6H-silicon carbide (space group #186), neutral Oᵢ defect, 48-atom cell, C-rich; DFT-LDA (remark: doubtful: it includes the strain energy of another functional's geometry); formation energy E_f: 0.3 eV